Computed values

amorphous InGaZnO4 (cooled at 270 K/ps), O atom (bonded to 3 Ga and 1 Zn; 3.04 Å from the defect) at an O vacancy holding one H (charge -1; as H on metal; the missing O was bonded to 1 In and 3 Zn; nearest metals In at 1.6 Å, In at 1.8 Å, Zn at 2.0 Å, Zn at 3.6 Å and In at 3.9 Å) / DFT (r2SCAN) (remark: not checked against measurements; a learned potential made the glass; metals trap two of the electrons, and in HSE06 such forms are almost never as stable as charge +1; includes a lasting rearrangement of the glass; without the cell's charged background, about 0.2 eV higher per unit of positive charge; with the core hole its sign may differ) / initial-state O 1s binding-energy shift (relative to its element's mean in the defect-free film) 0.83 eV / initial-state O 1s binding-energy shift (relative to the same atom without the defect) -0.07 eV